At the GGA-PBEsol level, Nb6CN2 (space group P-3m1, no. 164) shows a formation energy from the elements of -0.84 eV per atom.
According to GGA-PBEsol, YZrNO2 (space group Pmma, no. 51) has a formation energy from the elements of -2.55 eV per atom.
At the r²SCAN+D3(BJ) level, Cs2SnClI5 (space group I4mm, no. 107) (remark: doubtful: it includes the strain energy of another functional's geometry) shows a formation energy from the elements of -1.40 eV per atom.
According to PBEsol+D3(BJ), HgZn5Te6 (space group Pm, no. 6) (remark: doubtful: it includes the strain energy of another functional's geometry) has a formation energy from the elements of -0.25 eV per atom.